DFT results

* Ti6AlIn2N3 [C2/m]: SevenNet-0 (machine-learned potential) formation energy -1.18 eV/atom